* Ca₂AuGe₂Si (space group Fmmm): DFT (r2SCAN) interband ε2 (0.5 eV) 21, interband ε2 (0.75 eV) 27, interband ε2 (1 eV) 12, interband ε2 (1.25 eV) 14, interband ε2 (1.5 eV) 13, interband ε2 (2 eV) 15
* NiMn(OH)2Cl2 (space group P3m1): r2SCAN+U+rVV10 electron density of states mass 5.2 m_e, effective density of conduction states at 300 K 3e+20 per cm³, distance to the next conduction band of its spin 0.00 eV, distance to the conduction bottom of the other spin 1.05 eV, hole mass 7.5 m_e, hole density of states mass 7.0 m_e
* MnCoPt6 (space group C2/m): DFT (r2SCAN) net moment 1.02 μB per atom
* Sn₅S₂Br₆ (space group C2/m): r2SCAN+rVV10 energy of formation -0.72 eV per atom